{"compound": "sapphire (aluminum(III) oxide)", "system": "Cl on the O site adjacent to Ga on the Al site, global-minimum configuration found for each charge state", "method": "HSE06 hybrid DFT", "remark": "not checked against measurements", "relaxation volume (charge -1, Fermi level at the valence band top) [Å³]": 24.8, "relaxation volume (charge -1, Fermi level at the conduction band bottom) [Å³]": 16.6, "slope of the formation energy with tensile biaxial strain in the (001) plane (charge -1, Fermi level at the valence band top) [meV/%]": -808, "slope of the formation energy with tensile strain under uniaxial stress along [100] (charge -1, Fermi level at the valence band top, minimum over orientations) [meV/%]": -316, "slope of the formation energy with tensile strain under uniaxial stress along [100] (charge -1, Fermi level at the valence band top, maximum over orientations) [meV/%]": -249}
{"compound": "4H-carborundum", "system": "Al on the Si site adjacent to Al on the Si site, global-minimum configuration found for each charge state", "method": "HSE06 hybrid DFT", "remark": "the pair may not be bound; not checked against measurements", "relaxation volume (charge -2, Fermi level at the valence band top) [Å³]": 7.8, "relaxation volume (charge -2, Fermi level at the conduction band bottom) [Å³]": 7.0, "slope of the formation energy with tensile biaxial strain in the (001) plane (charge -2, Fermi level at the valence band top) [meV/%]": -149, "slope of the formation energy with tensile strain under uniaxial stress along [100] (charge -2, Fermi level at the valence band top, minimum over orientations) [meV/%]": -60, "slope of the formation energy with tensile strain under uniaxial stress along [100] (charge -2, Fermi level at the valence band top, maximum over orientations) [meV/%]": -57}
{"compound": "monoclinic HfO2", "space_group": "P21/c", "system": "Ba on Hf's site next to Sr on Hf's site, in its lowest form at each charge", "method": "DD-r²SCAN", "remark": "not checked against measurements", "relaxation volume (charge -2, Fermi level at the valence band top) [Å³]": 31.1, "relaxation volume (charge -2, Fermi level at the conduction band bottom) [Å³]": 28.6, "slope of the formation energy with tensile biaxial strain in the (001) plane (charge -2, Fermi level at the valence band top) [meV/%]": -597, "slope of the formation energy with tensile strain under uniaxial stress along [100] (charge -2, Fermi level at the valence band top) [meV/%]": -322}
{"compound": "cubic carbon", "space_group": "Fd-3m", "system": "Al substitutional adjacent to a C interstitial, global-minimum configuration found for each charge state", "method": "DD-r²SCAN", "relaxation volume (charge -2, Fermi level at the valence band top) [Å³]": 20.6, "relaxation volume (charge -2, Fermi level at the conduction band bottom) [Å³]": 18.9, "slope of the formation energy with tensile biaxial strain in the (001) plane (charge -2, Fermi level at the valence band top, minimum over orientations) [meV/%]": -1305, "slope of the formation energy with tensile biaxial strain in the (001) plane (charge -2, Fermi level at the valence band top, maximum over orientations) [meV/%]": -622, "slope of the formation energy with tensile strain under uniaxial stress along [110] (charge -2, Fermi level at the valence band top, minimum over orientations) [meV/%]": -721, "slope of the formation energy with tensile strain under uniaxial stress along [110] (charge -2, Fermi level at the valence band top, maximum over orientations) [meV/%]": -253}
{"compound": "monoclinic zirconium(IV) oxide", "system": "F on the O site adjacent to Nb on the Zr site, global-minimum configuration found for each charge state", "method": "r2SCAN meta-GGA", "remark": "not checked against measurements", "relaxation volume (charge +1, Fermi level at the valence band top) [Å³]": -2.3, "relaxation volume (charge +1, Fermi level at the conduction band bottom) [Å³]": -2.2}
{"compound": "zinc-blende GaAs", "space_group": "F-43m", "system": "interstitial Ta, in its lowest form at each charge", "method": "HSE06 hybrid DFT", "relaxation volume (charge +1, Fermi level at the valence band top) [Å³]": 13.9, "relaxation volume (charge +1, Fermi level at the conduction band bottom) [Å³]": 32.6, "slope of the formation energy with tensile biaxial strain in the (001) plane (charge +1, Fermi level at the valence band top) [meV/%]": -72, "slope of the formation energy with tensile strain under uniaxial stress along [110] (charge +1, Fermi level at the valence band top, minimum over orientations) [meV/%]": -45, "slope of the formation energy with tensile strain under uniaxial stress along [110] (charge +1, Fermi level at the valence band top, maximum over orientations) [meV/%]": -25}